First-principles data

RPBE run on Ta diffusion along the coincidence interface of Ir(111) with Ti-terminated TiN(111), matched at 16:13 surface cells, rotated by 13.9°, TiN strained by 0.8% and 0.8% (remark: the same calculation in r2SCAN missed its lab check; an idealized interface; metastable, as the host can rebuild around the defect) finished: Em of the substitutional Ta–Ir vacancy pair along [-101] = 2.70 eV, Em of the substitutional Ta–Ir vacancy pair along [1-21] = 2.70 eV